Computed values

## reactant complex of the gas-phase abstraction Rh(EtCp)(chd) + Br → Rh(cyclo[C(CHCH3)CHCHCHCH])(chd) + HBr, doublet; chd: 1,3-cyclohexadiene
ωB97M-V//ωB97X-D3(BJ) results
remark: not checked against measurements
enthalpy minus the summed enthalpies of the isolated reactants, all at 298 K: -98.0 kJ mol⁻¹

## product complex (PC) for the ligand exchange ZrF4(g) + SiH2I2(g) → ZrF3I(g) + SiH2FI(g), total electron spin 0
ωB97M-V//ωB97X-D3(BJ) results
remark: not checked against measurements
enthalpy minus the summed enthalpies of the isolated reactants, all at 298 K: -49.9 kJ mol⁻¹

## the product complex of the gas-phase ligand exchange VCl4 + Al(C2H5)3 → V(C2H5)Cl3 + Al(C2H5)2Cl, doublet
r2SCAN-D4//ωB97X-D3(BJ) results
remark: not checked against measurements
enthalpy minus the summed enthalpies of the isolated reactants, all at 298 K: -138.0 kJ mol⁻¹

## reactant complex of the gas-phase protolysis MoCp2Cl2 + HCl → MoCpCl3 + CpH, total electron spin 0
r2SCAN-D4//ωB97X-D3(BJ) results
remark: not checked against measurements
enthalpy minus the summed enthalpies of the isolated reactants, all at 298 K: -43.6 kJ mol⁻¹